Q: What does rMS-RPBEl give for MgLaPtIn3 (Pmma, no. 51) (remark: doubtful: it includes the strain energy of another functional's geometry)?
A: The formation energy is -0.66 eV per atom.

Task: estimate the HSE result for Ba2HfOS3 (Immm).
Answer: computed band gap 2.61 eV